First-principles data

Formula, Space group, System, Method, Remark, Result
Mo, Im-3m, interstitial B, RPBE + defect scattering theory, -, specific residual resistivity (dilute limit) 4.99 μΩ cm per at.%
molybdenum disilicide (MoSi2), I4/mmm, tin replacing silicon (Sn_Si), PBEsol + defect scattering theory, "not checked against measurements; only the initial slope, as a whole at.% may add far less; may not be converged with the cell's size", direction-averaged residual resistivity per atomic percent in the dilute limit 1.81 μΩ cm per at.%